Computed values

## cristobalite-type PNO (space group I212121), neutral phosphorus vacancy, periodic cell with 48 atoms
GGA-PBEsol results
total magnetic moment per cell: 1 μB
maximum local spin moment: 0.158 μB

## monoclinic ScAl2B3N6 (space group Cm), germanium replacing aluminum (site 2 of 2), on 1 of 6 sublattice sites
GGA-PBEsol results
energy of substitution: 3.91 eV